Simulation summary

LAK ΔSCF on r2SCAN geometries run on InGaZnO₄ in a low-density amorphous state at 5.53 g/cm³, O atom (neighbours Ga at 1.88 Å (which has 4 O), In at 2.12 Å (5 O), In at 2.20 Å (6 O); 3.09 Å from the defect) at an O vacancy holding one H (charge -1; as H on metal; the missing O was bonded to 1 In and 2 Ga; nearest metals Ga at 1.6 Å, In at 2.3 Å, Ga at 2.6 Å, Zn at 3.5 Å and Ga at 3.5 Å) (remark: not checked against measurements; a learned potential made the glass; metals trap two of the electrons, and in HSE06 such forms are almost never as stable as charge +1; includes a lasting rearrangement of the glass; without the cell's charged background, about 0.2 eV higher per unit of positive charge) finished: O 1s binding energy relative to the average for oxygen in the defect-free film = -0.05 eV